With DD-RSH-CAM, we obtain for a bismuth-for-indium substitution (Bi_{In}) in indium aluminum nitride (InAl7N8) [Cm] (chemically ordered alloy) (remark: spin-orbit coupling matters here, and is left out) a (+/2+) defect level above the top of the valence band of 2.59 eV, a (+/2+) defect level below the bottom of the conduction band of 2.63 eV, a (0/+) defect level above the top of the valence band of 3.31 eV and a (0/+) defect level below the bottom of the conduction band of 1.91 eV.